Task: estimate the DFT-PBEsol result for CaZrP(100) (space group #129) (14.4 Å film).
Answer: γ_surf 1.32 J m-2

Q: What does MACE-MPA-0 (machine-learned potential) give for MnTiF6 (space group Fm-3m)?
A: The atomic volume is 16.3 Å3/atom.

Task: estimate the DFT-r2SCAN result for MgV4GaC2(11-20) (space group #187) (4.4 Å film).
Answer: density of states N(E) averaged over approximately EF ± 0.2 eV 0.698 states/eV per atom

Task: estimate the DFT-r2SCAN result for ScAlGe (space group C2/m).
Answer: ΔEf -0.57 eV per atom

Task: estimate the DFT-PBEsol result for AgSbSe3(100) (space group #12) (6.8 Å film).
Answer: E_vac − EF 5.17 eV

Q: What does DFT-HSE06 give for a (110) film of ZrPtZnIn (about 9 Å thick, with Cd for the outermost In) (remark: doubtful: this k-mesh is coarse for a metal)?
A: The E_vac − EF is 4.37 eV.

Task: estimate the PBEsol+DMFT result for β-MoNi4.
Answer: max. long-lived d moment (PM state) 0.131 μ_B, largest equal-time local magnetic moment of any d shell 1.785 μ_B and quasiparticle mass enhancement factor m*/mb 1.462

Q: What does DFT-r2SCAN give for Mg2Cd4TeSe5 (space group #1)?
A: The ΔEf is -0.93 eV per atom.

Q: What does DFT-HSE06 give for neutral Mo_{W} in WMoRh2 (space group #139) (32-atom cell)?
A: The density of states N(E) averaged over approximately EF ± 0.4 eV is 0.422 states/eV per atom.

Q: What does BEEF-vdW give for Cd_{In} (next to 1 In and 11 Pd) in Pd13In3 (space group #38) (1 in 6)?
A: The density of states N(E) averaged over approximately EF ± 0.4 eV is 0.843 states/eV per atom.

Q: What does DFT-r2SCAN give for FeCoPt2(010) (space group #8) (4.0 Å film)?
A: The density of states N(E) averaged over approximately EF ± 0.2 eV is 0.723 states/eV per atom, the near-EF spin polarization is -62.30 % and the largest single-site spin moment (m_max) is 3.268 μ_B.

Q: What does vdW-DF3-opt2 give for AlNbO4 (space group #15)?
A: The calculated band gap Eg is 2.65 eV.

Task: estimate the SCAN result for Te_{Po} in Rb2PoCl6 (space group #87) (1 in 4).
Answer: calculated max. energy gap near EF 2.954 eV and calculated gap between the highest occupied and lowest unoccupied levels 2.954 eV

Q: What does DFT-r2SCAN give for Al_{Zn} (6-fold site) in Y2AuZn5 (space group #11) (1 in 20)?
A: The ΔE_sub is -0.11 eV.

Task: estimate the DFT-r2SCAN result for Y2ZnGe (space group #12).
Answer: bulk modulus B 72 GPa

Task: estimate the DFT-PBEsol result for Sr2HfTe4 (space group Pbam) (remark: doubtful: the gap is so narrow that the bands may be inverted).
Answer: hole effective mass (harmonic mean over directions) 0.310 m0

Task: estimate the SOGGA result for Sc_{Pt} in Pt2B (space group #194) (1 in 16) (remark: doubtful: it includes the strain energy of another functional's geometry).
Answer: ΔE_sub -2.05 eV

Task: estimate the PBEsol+DMFT result for AuNiSb(110) (space group #216) (6.4 Å film).
Answer: max. long-lived d moment (PM state) 0.118 μ_B, largest equal-time local magnetic moment of any d shell 0.968 μ_B and quasiparticle mass enhancement factor m*/mb 1.312

Task: estimate the DFT-r2SCAN result for the (10-10) surface of MnFeSi (space group P-62m) (10.9 Å film).
Answer: E_vac − EF 4.40 eV

Q: What does DFT-PBEsol give for As_{N} in Sc3AlN2 (space group #194) (1 in 16)?
A: The density of states N(E) averaged over approximately EF ± 0.4 eV is 0.392 states/eV per atom.

Task: estimate the DFT-PBEsol result for the (10-10) surface of NiCuSb2 (space group P-3m1) (3.5 Å film) (remark: doubtful).
Answer: E_vac − EF 4.81 eV

Q: What does PBEsol+D3 give for Ba_{Rb} in RbK2Bi (space group #225) (1 in 8)?
A: The calculated gap between the highest occupied and lowest unoccupied levels is 0.000 eV.

Task: estimate the DFT-r2SCAN result for a neutral O interstitial in Ti3Mo2Al2C3 (space group R3m) (40-atom cell).
Answer: density of states N(E) averaged over approximately EF ± 0.4 eV 0.435 states/eV per atom

Q: What does DFT-PBEsol give for Ti6Ta2Mo(11-20) (space group #147) (7.8 Å film)?
A: The γ_surf is 2.20 J m-2.